First-principles data

At the LAK on r²SCAN geometries level, an O atom (bonded to 3 Ga; 3.29 Å from the defect) at an O vacancy (charge +2; the missing O was bonded to 1 In and 2 Ga; nearest metals In at 2.3 Å, Ga at 2.5 Å, Ga at 2.9 Å, Ga at 3.1 Å and Ga at 3.3 Å) in non-crystalline In-Ga oxide of metal composition In:Ga = 1:5 (remark: such values missed their lab check; a learned potential made the glass; includes a lasting rearrangement of the glass) shows an oxygen-17 quadrupolar coupling C_Q of 5.02 MHz.